Formula & Symmetry & Method & Remark & Formation energy [eV/atom] \\
\hline
GaIn4P2As3 & I-4m2 & DFT (LDA) & - & -0.23 \\
LuScCu₂O₂Se₂ & P4mm & DFT (r2SCAN) & - & -2.07 \\
VGe₂W₃ & P4/mmm & vdW-DF3-opt2 & - & 0.21 \\
ZrIrCuAl & F4̄3m & mBEEF & - & -0.73 \\
Ba3AsCl3 & Pm-3m & PET-OMAD-S (machine-learned potential) & - & -2.04 \\
CuTiSn & P6₃mc & TM & doubtful: it includes the strain energy of another functional's geometry & -0.33 \\
Ga4Se2Te3S & P1 & BEEF-vdW & - & -0.47 \\
YLuV₂O₈ & I4̄ & DFT (PBEsol) & - & -3.04 \\
B3 BeSe & - & DFT (LDA) & - & -0.83 \\
NbS₂Cl₂ & C2/m & DFT (LDA) & doubtful: it includes the strain energy of another functional's geometry & -1.24 \\
Sc₈S₅O₇ & C2 & DFT (r2SCAN) & - & -3.00 \\
ordered Mg₀.₃₇₅Zn₀.₆₂₅S₀.₆₂₅Te₀.₃₇₅ & P3m1 & DFT (r2SCAN) & - & -0.98 \\
AgTl₃P₂Se₂ & P4̄m2 & vdW-DF3-opt1 & - & 0.07 \\
Cd4Mg2STe5 & P3m1 & PET-OMat-S+D3(BJ) (machine-learned potential) & - & -0.56 \\
MgAg₂SiSe₄ & Pmn2₁ & DFT (r2SCAN) & - & -0.62 \\
VNi & Cmmm & SevenNet-l3i5 (machine-learned potential) & - & -0.14 \\